DFT results

compound  case  method  remark  result
bare ruthenium(0001)  reaction Ru(tmm)(CO)3 → C7H5O3Ru* + H* (by C-H scission; Ru(tmm)(CO)3 = tricarbonyl(trimethylenemethane)ruthenium) at a full inhibitor layer of (dimethylamino)trimethylsilane (bound by SiMe3(NMe2) → SiC5H14N* + ½ H2; 1.9 per nm²), supercell area of 1.57 nm²  rev-vdW-DF2//r2SCAN+rVV10  not checked against measurements; the inhibitors move aside, over an unknown barrier  E(adsorbed products) − E(separated reactants) -1.92 eV
reaction CHCCCH2CHC* + O* → CHCCCHCHC* + OH* on the Rh(211) surface  -  rev-vdW-DF2  not checked against measurements  reaction energy at infinite separation of the adsorbed species -0.21 eV
transfer of one fluorine atom from adsorbed Mo(NH2)F2 to the Mo/N-terminated β-Mo2N(001) surface to leave adsorbed Mo(NH2)F  -  optB88-vdW//rev-vdW-DF2  this method puts whole depositions too far uphill  reaction energy at infinite separation of the adsorbed species -0.05 eV
a-SiO2 with a surface OH coverage of 4.1 per nm²  reaction [C2H3O2]* + Ru(PhEt)(Et-chd) → [C2H3O2]Ru(PhEt)* + Et-chd (Ru(PhEt)(Et-chd) = (1-ethyl-1,4-cyclohexadiene)(ethylbenzene)ruthenium) at a full inhibitor layer of acetic acid (bound by AcOH + OH* → C2H3O2* + H2O; 3.4 per nm²), less one molecule per cell,, supercell area of 1.45 nm²  HSE06-D3(BJ)//r2SCAN+rVV10  not checked against measurements; one patch of a glass that a learned potential made; the slab has a lower form  reaction energy from the separated reactants to the separated products 2.43 eV
the reaction SiI2N(C(CH3)(NCH3))(CH3)* → SiIN(C(CH3)(NCH3))(CH3)* + I* on Si-terminated IrSi(011) (axes b < a < c)  -  optB88-vdW//rev-vdW-DF2  not checked against measurements  reaction energy at infinite separation of the adsorbed species -0.78 eV
the reaction Ir(C2H4)2(acac)* → Ir(C2H4)(acac)* + C2H4* on Ir(111)  acac: acetylacetonate  optB88-vdW//rev-vdW-DF2  this method puts whole depositions too far uphill  reaction energy at infinite separation of the adsorbed species -0.67 eV
bare copper(111)  reaction [Cl]* + Ru(EtCp)2 → EtCp* + [Cl]Ru(EtCp) (Ru(EtCp)2 = bis(ethylcyclopentadienyl)ruthenium) at a full inhibitor layer of trichloro(propyl)silane (bound by Si(nPr)Cl3 → SiC3H7Cl2* + Cl*; 2.0 per nm²), less one molecule per cell,, supercell area of 1.48 nm²  optB88-vdW//r2SCAN+rVV10  not checked against measurements  reaction energy from the separated reactants to the separated products 1.70 eV
the reaction SiF4* → SiF3* + F* on Mo(110) precovered with 14.3 Si per nm²  1.12 nm² cell  optB88-vdW//rev-vdW-DF2  not checked against measurements  reaction energy at infinite separation of the adsorbed species -0.16 eV
the reaction CNH2* → CNH* + H* on Al-terminated θ-CuAl2(001)  -  r2SCAN+rVV10//rev-vdW-DF2  not checked against measurements  reaction energy at infinite separation of the adsorbed species 0.27 eV
reaction AlCpCl2* → AlCl2* + (Cp)* on Al/Sc-terminated Al3Sc(111)  -  optB88-vdW//rev-vdW-DF2  this method puts whole depositions too far uphill  reaction energy at infinite separation of the adsorbed species -0.59 eV
*TiHNF → *TiHN + *F on the N/Ti-terminated TiN(100) facet  -  r2SCAN+rVV10//rev-vdW-DF2  this method puts whole depositions too far uphill  reaction energy at infinite separation of the adsorbed species 1.24 eV
Si0.5Ge0.5(100)-(2×1), with one Cl on each dimer atom  reaction PCl3 → PCl2* + Cl* (opening one of the surface's Si-Ge bonds), 1.22 nm² cell  HSE06-D3(BJ)//r2SCAN+rVV10  not checked against measurements; one random arrangement of the alloy  E(adsorbed products) − E(separated reactants) 0.63 eV
the reaction HF* → F* + H* on Si-terminated tetragonal MoSi2(112) precovered with 14.5 F per nm²  1.24 nm² cell  optB88-vdW//rev-vdW-DF2  not checked against measurements; the surface itself rearranges; an adsorbed state may be short-lived; the layer has a lower arrangement that the search missed; may include a further rebuilding of the surface  reaction energy at infinite separation of the adsorbed species -1.05 eV
a-HfO2 with a surface OH coverage of 6.7 per nm²  reaction Ti(NMe2)4 → Ti(NMe2)3* + NMe2* (Ti(NMe2)4 = tetrakis(dimethylamido)titanium), supercell area of 1.19 nm²  r2SCAN+rVV10  not checked against measurements; one patch of a glass that a learned potential made  E(adsorbed products) − E(separated reactants) -0.78 eV
bare tungsten(110)  reaction C4H7O* + H2O → butanal + OH* at a full inhibitor layer of butanal (bound by butanal → C4H7O* + ½ H2; 4.0 per nm²), supercell area of 1.48 nm²  RPBE//r2SCAN+rVV10  r2SCAN+rVV10 missed its lab check on layers' densities and losses  E(adsorbed products) − E(separated reactants) 0.46 eV
elementary step CH3CH2CH2CH3* + * → CH3CH2CH2CH2* + H* on Mo3Si(110) with Si termination  -  optB88-vdW//rev-vdW-DF2  not checked against measurements  reaction energy at infinite separation of the adsorbed species 0.22 eV